formula	symmetry	case	theory	result
AgPd<sub>6</sub>AuSn<sub>4</sub>	C2/m, no. 12	+1% equibiaxial strain in (001)	DFT (PBEsol)	V/N 17.0 Å³ per atom
Co<sub>2</sub>PtAl	Pmmm, no. 47	-1.6% equibiaxial strain in (100)	DFT (PBE)	mean density of states in a window of roughly ±0.2 eV centred on E<sub>F</sub> 1.145 states/eV per atom; Fermi velocity averaged over the Fermi surface 2.324 10⁵ m/s; degree of spin polarisation around E<sub>F</sub> -64.66 %; highest spin magnetic moment among all atomic sites 1.179 μB